the aqueous [Hf(C2H4NO2)2(OH)2(H2O)] complex (pentagonal bipyramidal, singlet, ligand bound by 2 amine N and 2 carboxyl O; ligand, in any protonation state: glycinate) was studied in ωB97M-V/SMD//B3LYP-D4 with no outer waters, where its lowest Wiberg bond order from Hf to the ligand's carboxyl O equals 0.45, its highest Wiberg bond order from Hf to the ligand's carboxyl O equals 0.49, its lowest Wiberg bond order from Hf to the ligand's amine N equals 0.35, its highest Wiberg bond order from Hf to the ligand's amine N equals 0.39, its lowest Wiberg bond order from Hf to hydroxide equals 0.83 and its highest Wiberg bond order from Hf to hydroxide equals 0.84.